Calculated properties

With r2SCAN+rVV10, we obtain for Cd3GeSe5 [C2221] a volume of 27.9 Å³ per atom.
Calculations on a (0001) slab of CaTh₂Cu₃Si₃ (calcium thorium copper silicide) [No. 187] (another cut) with r2SCAN meta-GGA yield a surface energy of 1.19 J/m².
With r2SCAN meta-GGA, we obtain for Na₂ThF₆ (sodium thorium fluoride) [No. 150] a volume of 13.1 Å³ per atom.
Calculations on the Ca-Au-Pb compound CaAuPb [No. 187] with r2SCAN meta-GGA yield a volume of 25.3 Å³ per atom.
Calculations on K₂Zn₂Be₂Si₃O₁₁ [No. 74] with r2SCAN meta-GGA yield a density of 3.32 g/cm³, an energy above competing phases of -3 meV/atom and a cohesive energy of 5.52 eV/atom.
With r2SCAN meta-GGA, we obtain for the Sr-Ir-Al compound SrIr₂Al₂ [No. 139] (no spin) a volume of 19.0 Å³ per atom.
Calculations on InAsO₄·H₂O [No. 2] with r2SCAN meta-GGA yield an energy of formation of -1.42 eV per atom.
Calculations on Ba₃ScTe₂Se₃ [No. 193] with r2SCAN+rVV10 yield a net moment of 0.00 μB per atom.
With r2SCAN+D4, we obtain for ThOS [P4/nmm] a density of 8.75 g/cm³. Experimentally, it has a density of 8.78 g/cm³ (PbFCl type, X-ray density).
Calculations on Sc₂CI₂ [No. 166] with optB86b-vdW yield a density of 5.16 g/cm³, an energy above competing phases of 25 meV/atom and a states at Fermi level of 0.07 per eV per atom.
Calculations on TbBS₃(100) surface [No. 33] with r2SCAN meta-GGA (remark: 4f levels left out) yield an ionization potential of 5.92 eV.
Calculations on Ce3Ta2Si3 [P63/mcm] with GGA-PBE yield a largest atomic moment of 0.25 μB, a magnetisation of 0.07 T, a size of the spin polarisation at Fermi level of 33 % and a lead of parallel spins over the best other order of 1 meV per magnetic atom.